| formula | system | functional | remark | ΔE_max of the proposed path vs. separately adsorbed reactants [eV] |
|---|---|---|---|---|
| adsorbed RuH2 + adsorbed H → adsorbed RuH + adsorbed H2 on Al-terminated RuAl(100) | - | RPBE//rev-vdW-DF2 | a stray imaginary mode, so a lower structure may lie near; a lower minimum lies just before the saddle; no saddle was found on the path; the top lies below the separated reactants or products | 1.11 |
| reaction HI* + O* → OH* + I* on Ru/Si-terminated CsCl-type RuSi(110) | - | r2SCAN+rVV10//rev-vdW-DF2 | the same calculation in rev-vdW-DF2 missed its lab check; no saddle was found on the path | 0.06 |
| the reaction RuOF4* + Si(CH3)3* → RuOF3* + SiF(CH3)3* on Ru(0001) | - | rev-vdW-DF2 | this method missed its lab check; no saddle, as the path falls straight to the products; further bonds break past the saddle | 0.23 |
| surface reaction AlF* + H* = Al* + HF* on the Al/Rh-terminated (110) facet of RhAl | - | rev-vdW-DF2 | this method missed its lab check; no saddle was found on the path; the top lies below the separated reactants or products | 2.46 |
| the reaction HCl* + O* → OH* + Cl* on Si-terminated PtSi(011) (axes b < a < c) | - | r2SCAN+rVV10//rev-vdW-DF2 | the same calculation in rev-vdW-DF2 missed its lab check; the surface itself rearranges; no saddle, as the path falls straight to the products; the top lies below the separated reactants or products | -0.31 |
| surface reaction AlCl* + H* = Al* + HCl* on the Al/Co-terminated (110) facet of CoAl | - | rev-vdW-DF2 | this method missed its lab check; no saddle was found on the path; the top lies below the separated reactants or products | 2.46 |
| reaction RhCp(CO)2* + H* → Rh(CO)2* + CpH* on Rh(111) precovered with 12.7 H per nm² | lateral cell area: 1.57 nm² | r2SCAN+rVV10//rev-vdW-DF2 | the same calculation in rev-vdW-DF2 missed its lab check on clean surfaces' barriers; the barrier may be too high, as the path starts above the reactants' lowest state; no saddle was found on the path; the slab's lower magnetic state isn't used | 2.73 |
| surface step MoI4* + SiH3* → MoI3* + SiH3I* on the silicon-terminated (112) face of tetragonal MoSi2 | - | optB88-vdW//rev-vdW-DF2 | the same calculation in rev-vdW-DF2 missed its lab check; a lower path, on which other bonds change too, may exist; no saddle, as the path falls straight to the products; further bonds break past the saddle | 0.45 |
| conversion of adsorbed MoI2 and adsorbed hydrogen into adsorbed MoI and adsorbed HI on Mo(111) | - | optB88-vdW//rev-vdW-DF2 | the same calculation in rev-vdW-DF2 missed its lab check; a much lower path may exist; no saddle was found on the path | 2.99 |
| the reaction TiHCpCl2* + H* → TiCpCl2* + H2* on Al-terminated Al3Ti(110) | - | r2SCAN+rVV10//rev-vdW-DF2 | the same calculation in rev-vdW-DF2 missed its lab check; may include the slab's own magnetism; no saddle, and the path may rise further | 0.78 |
| H2O* + Cl* → HCl* + OH* step on the (110) surface of IrAl with mixed Al/Ir termination | - | optB88-vdW//rev-vdW-DF2 | the same calculation in rev-vdW-DF2 missed its lab check; no saddle, and the path may rise further | 0.85 |
| the reaction TiBr4* + SiI3* → TiBr3* + SiBrI3* on Si-terminated TiSi(210) (axes b < c < a) | - | RPBE//rev-vdW-DF2 | an adsorbate has partly split; close to its periodic image, so may depend on the cell's size; a lower path, on which other bonds change too, may exist; a much lower path may exist; no saddle was found on the path | 1.67 |
| NH3* + Br* → NH2* + HBr* step on the (100) surface of TiN with mixed N/Ti termination | - | r2SCAN+rVV10//rev-vdW-DF2 | the same calculation in rev-vdW-DF2 missed its lab check; freeing the products takes more than this barrier; a lower minimum lies just before the saddle; no saddle was found on the path; a reactant or product has no intact minimum | 2.22 |
| the reaction IrCl3* + AlH2* → AlH2Cl* + IrCl2* on Ir(111) | - | r2SCAN+rVV10//rev-vdW-DF2 | the same calculation in rev-vdW-DF2 missed its lab check; a bond is so stretched that an adsorbate may be little more than its pieces; no saddle, as the path falls straight to the products | 0.34 |
| reaction ScCp2Cl* + H* → ScCp2* + HCl* on Al/Sc-terminated Al3Sc(111) | - | r2SCAN+rVV10//rev-vdW-DF2 | the same calculation in rev-vdW-DF2 missed its lab check; probably too high; no saddle, and the path may rise further | 2.11 |
| AlBr_ads + H_ads → Al_ads + HBr_ads on the (110) surface of tungsten | - | rev-vdW-DF2 | this method missed its lab check; probably too high; no saddle, and the path may rise further | 2.24 |